Compound  Space group  Theory  Remark  Highest zone-center phonon [cm⁻¹]
MgZnCdBeSe4  I-4, #82  hybrid DFT (HSE06)  without LO-TO splitting  473
TaWS$_3$Te  P3m1  HSE06+D3(BJ)  without LO-TO splitting  415